Simulation summary

Cu₃Zn₂Si [P6₃/mmc] / r2SCAN / NN Cu–Si separation 2.35 Å / NN Cu–Zn separation 2.71 Å
MoFe₄Pt₅ [P4/mmm] / r2SCAN / plasma energy ħω_p 4.82 eV / rms band velocity at the Fermi level 4.66 ×10⁵ m/s / ρ·λ 10.7 ×10⁻¹⁶ Ω m² / minimum unscreened plasma frequency 2.44 eV / largest intraband plasma frequency 5.65 eV / figure of merit ρλ along the optimal transport axis 7.76 ×10⁻¹⁶ Ω m²
Zr₂Pt₃ [Cmcm] / r2SCAN / DOS at the Fermi level 0.47 per eV per atom
Ca₄GeN₄ [P1̄] / r2SCAN / band gap pressure coefficient 26.3 meV/GPa / calculated change in band gap per unit volumetric strain -2.50 eV / calculated direct band gap deformation potential ∂Eg,dir/∂ln V -2.18 eV / hydrostatic bulk modulus 95.3 GPa
Sc₄MgCu₂Au [R3̄m] / r2SCAN / avg. Bader charge (Sc) 1.43 e / avg. Bader charge (Mg) 1.12 e / avg. Bader charge (Cu) -2.29 e / avg. Bader charge (Au) -2.27 e
CoIrAs₆ [C2/m] / r2SCAN / mean Bader atomic volume of cobalt 11.6 Å^3 / mean Bader atomic volume of iridium 19.1 Å^3 / mean Bader atomic volume of arsenic 19.2 Å^3
RbBe₂(BO₃)F₂ (RBBF) [R3̄c] / r2SCAN / Pugh's ductility index (B/G) 1.42 / longitudinal speed of sound 6.06 km/s / transverse speed of sound 3.65 km/s / average sound velocity 4.04 km/s / TD 518 K / amorphous limit of the lattice thermal conductivity 1.4 W/(m·K)
AuZn7 [Fm-3m] / r2SCAN / occupation n_5d per Au atom 9.8 / occupied Au 5d band center relative to the Fermi level -5.64 eV / occupation n_3d per Zn atom 10 / occupied Zn 3d band center relative to the Fermi level -8.04 eV
Sc₃Hf₂In₃ [Immm] / r2SCAN / magnitude of the Hf spin magnetic moment with spin-orbit coupling 0.23 Bohr magnetons
Y₂Te₃ (yttrium(III) telluride) [C2/c] / r2SCAN+rVV10 / energy separation ΔE to the next valence band 0.00 eV
ZnMnCl₆ [P3̄1m] / r2SCAN+U+rVV10 / electric field gradient Vzz at Zn -0.84 ×10²¹ V/m² / asymmetry parameter of the electric field gradient at Zn 0.00 / abs(CQ) for Zn 2.48 MHz / highest ν_NQR(Zn) 0.745 MHz / electric field gradient Vzz at Mn 0.43 ×10²¹ V/m² / asymmetry parameter of the electric field gradient at Mn 0.00
Ni₂Cu₈Zn [C2/m] / r2SCAN / occupation n_3d per Ni atom 9.0 / occupied Ni 3d band center relative to the Fermi level -1.46 eV / occupation n_3d per Cu atom 9.8 / occupied Cu 3d band center relative to the Fermi level -3.09 eV / occupation n_3d per Zn atom 10 / occupied Zn 3d band center relative to the Fermi level -7.59 eV
Ca₄RhGa [C2/c] / r2SCAN / PDOS(EF) of calcium 3d orbitals per eV per atom of Ca 0.24 / PDOS(EF) of rhodium 4d orbitals per eV per atom of Rh 0.14 / PDOS(EF) of gallium 4s orbitals per eV per atom of Ga 0.018 / PDOS(EF) of gallium 4p orbitals per eV per atom of Ga 0.56
Bi₂PdO₄ [I4cm] / r2SCAN / NN Pd–O separation 2.02 Å / NN Bi–O separation 2.20 Å
TiPt [Pnma] / r2SCAN / avg. Bader charge (Ti) 1.58 e / avg. Bader charge (Pt) -1.58 e
La₂TiRh₄As₃ [P4̄m2] / r2SCAN / ⟨ε2^inter⟩ (800–2500 nm) 23
Sc₂RhIr [P4/mmm] / r2SCAN / plasma energy ħω_p 4.21 eV / rms band velocity at the Fermi level 6.76 ×10⁵ m/s / ρ·λ 20.4 ×10⁻¹⁶ Ω m² / minimum unscreened plasma frequency 4.18 eV / largest intraband plasma frequency 4.26 eV / figure of merit ρλ along the optimal transport axis 20.1 ×10⁻¹⁶ Ω m²
C₁₄H₁₂N₄PbS₂ [Pc] / r2SCAN+rVV10 / E_f -0.01 eV per atom
GaNbF₆ [P312] / r2SCAN / E_f -2.94 eV per atom
Sc2Nb2C3 [C2/m] / r2SCAN / V/N 13.7 Å³ per atom
CaLa₂Sc [P4/mmm] / r2SCAN / small-sphere absorption in water over the 400–700 nm range 22 μm²/μm³ / small-sphere absorption in water over the 700–1350 nm range 5.5 μm²/μm³
Nd₃MnGaS₇ [P6₃] / r2SCAN / site-averaged Mn spin moment (incl. induced contributions) 4.92 Bohr magnetons
HfZr₂Co₄As₄ [Pm] / r2SCAN / V/N 15.9 Å³ per atom
C₂₆H₂₈CoF₂N₄O₁₀ [P1̄] / r2SCAN+rVV10 / formation energy relative to the convex hull 189 meV/atom / cohesion energy 4.95 eV per atom / mass density 1.68 g cm⁻³